{"compound": "carbon (C)", "system": "two-dimensional (2D) nanosheet, in-plane strain: +1.6%, biaxial", "method": "WC", "minimum optical phonon frequency ω_min at the Γ point (imaginary modes negative) [cm^-1]": 878.6}
{"compound": "lithium barium fluoride (LiBaF3)", "space_group": "Pm-3m", "method": "optB88-vdW", "minimum optical phonon frequency ω_min at the Γ point (imaginary modes negative) [cm^-1]": 150.3}
{"compound": "Cd5Hg2SeTe6", "space_group": "Imm2", "method": "PET-OMAD-S+D3(BJ) (machine-learned potential)", "minimum optical phonon frequency ω_min at the Γ point (imaginary modes negative) [cm^-1]": 12.72}
{"compound": "Bi3Te2Se", "space_group": "P-3m1", "method": "PBE+D3(BJ)", "minimum optical phonon frequency ω_min at the Γ point (imaginary modes negative) [cm^-1]": 19.47}
{"compound": "cubic aluminum antimonide", "system": "+1.6% strain along [110], no Poisson relaxation", "method": "GGA-PBE", "minimum optical phonon frequency ω_min at the Γ point (imaginary modes negative) [cm^-1]": 297.4}
{"compound": "BaSr2Zr3O9", "space_group": "P-3m1", "method": "SevenNet-l3i5 (machine-learned potential)", "minimum optical phonon frequency ω_min at the Γ point (imaginary modes negative) [cm^-1]": -128.3}
{"compound": "GaAlN2", "space_group": "P3m1", "system": "-2.25% uniaxial strain along [0001], other dimensions held", "method": "PET-OMat-S (machine-learned potential)", "minimum optical phonon frequency ω_min at the Γ point (imaginary modes negative) [cm^-1]": 183.4}
{"compound": "InBN2", "space_group": "P-4m2", "system": "ε_[110] = +0.5%, uniaxial", "method": "PET-MAD-S 1.6 (machine-learned potential)", "minimum optical phonon frequency ω_min at the Γ point (imaginary modes negative) [cm^-1]": 243.0}
{"compound": "spinel Mg2VO4", "method": "DFT-LDA", "minimum optical phonon frequency ω_min at the Γ point (imaginary modes negative) [cm^-1]": 196.8}
{"compound": "SnSi3C4", "space_group": "P-43m", "system": "ε_[111] = +0.8%, uniaxial", "method": "r²SCAN", "minimum optical phonon frequency ω_min at the Γ point (imaginary modes negative) [cm^-1]": 227.6, "ε∞ (isotropic average)": 7.359, "directionally averaged long-wavelength refractive index": 2.713}
{"compound": "marcasite-type RuAs2", "space_group": "Pnnm", "system": "at 4 GPa", "method": "GGA-PBE", "minimum optical phonon frequency ω_min at the Γ point (imaginary modes negative) [cm^-1]": 127.1}
{"compound": "L12 NbCo3", "space_group": "Pm-3m", "method": "PET-OMAD-S (machine-learned potential)", "minimum optical phonon frequency ω_min at the Γ point (imaginary modes negative) [cm^-1]": 201.4}